hybrid DFT (HSE06) run on Sr₂Ag₆AlGa₃ intermetallic (space group P6̄m2) finished: K_0 = 61 GPa